Computed values

* Rh [Fm-3m, no. 225], randomly distributed B interstitials, defect-to-lattice-site ratio 5.8:100: DFT-PBEsol electronic density of states at the Fermi energy, N(EF) 1.3 states/(eV atom)
* Ir [Fm-3m, no. 225], freestanding 0.97-nm-diameter nanowire oriented along the [110] direction, 14 atoms per period: DFT-r2SCAN (remark: magnetic here, unlike the bulk, perhaps spuriously; functionals differ widely on its moments) electronic density of states at the Fermi energy, N(EF) 1.13 states/(eV atom)